Computed values

Ba(110)/HfO2(110) (polar orthorhombic hafnia type); r²SCAN+rVV10 with HSE06 band edges; electron barrier 1.48 eV
VAu2 on Ge(001); r²SCAN with HSE06 band edges (remark: this method failed its lab check); electron barrier 0.66 eV; hole barrier -0.01 eV
GaN–amorphous Ta0.6Ti0.4O1.67N0.42 interface; r²SCAN with hybrid band edges (remark: a learned potential made the glass; this method failed a lab check: barrier for electrons); electron barrier 0.686 eV
Ni2B(101) [I4/mcm] contact on La2O3(0001) [P-3m1]; r²SCAN+rVV10 with HSE06 band edges (remark: this method failed a lab check: a barrier's change between two metals on one substrate); electron barrier 2.41 eV; hole barrier 2.87 eV
Ga(111) [Cmce] contact on CaMg2N2(0001) [P-3m1]; r²SCAN+rVV10 with HSE06 band edges (remark: this method failed a lab check: a barrier's change between two metals on one substrate); electron barrier 1.90 eV; hole barrier 1.40 eV
monolayer ZrS3 on Ag(111); r²SCAN+rVV10 with HSE06 band edges (remark: this method failed a lab check: a barrier's change between two contacts, against spectra); electron barrier 0.046 eV; hole barrier 1.977 eV
InGaAs2(001) with a WGe2 overlayer; r²SCAN with HSE06 band edges (remark: this method failed a lab check: a barrier's change between two contacts on one III–V crystal; this method failed a lab check: a barrier's change between two nitrides or other such compounds on Si or Ge); electron barrier 0.03 eV; hole barrier 0.49 eV
GaN(0001) with a NiZn overlayer; r²SCAN with HSE06 band edges (remark: this method failed its lab check); electron barrier 0.93 eV; hole barrier 2.22 eV
diamond(111) with a VSi2 overlayer; r²SCAN with HSE06 band edges (remark: this method failed its lab check); electron barrier 4.77 eV; hole barrier 0.52 eV
4H-SiC(0001) with a ZrNi2Ga overlayer; r²SCAN with HSE06 band edges (remark: this method failed its lab check); electron barrier 1.08 eV; hole barrier 2.05 eV
Sn in place of Si at the interface of NiSi2(110) on Si(110), 1.59×10¹⁴ per cm²; DFT-HSE06 (remark: an idealized interface; the same calculation in r2SCAN failed its lab check); electron barrier 0.40 eV; hole barrier 0.75 eV
As(0001) [R-3m] contact on GaAs(110) [F-43m]; r²SCAN+rVV10 with HSE06 band edges (remark: this method failed a lab check: a barrier's change between two metals on one substrate); electron barrier 0.61 eV; hole barrier 0.70 eV
TaC(100) [Fm-3m] contact on CaCN2(01-12) [R-3m]; r²SCAN+rVV10 with HSE06 band edges (remark: this method failed a lab check: a barrier's change between two metals on one substrate); electron barrier 2.21 eV; hole barrier 2.65 eV
P63/mmc TaS2(0001) on R3m InSe(0001); r²SCAN+rVV10 with HSE06 band edges (remark: this method failed a lab check: a barrier's change between two metals on one substrate); electron barrier 1.16 eV; hole barrier -0.04 eV
ZnTe(110) with a TaNi2 overlayer; r²SCAN with HSE06 band edges (remark: this method failed its lab check); electron barrier 1.05 eV; hole barrier 0.90 eV
Si(001) with a Hf3Si2 overlayer, with segregated Se; r²SCAN with HSE06 band edges (remark: this method failed its lab check); electron barrier 0.22 eV; hole barrier 0.90 eV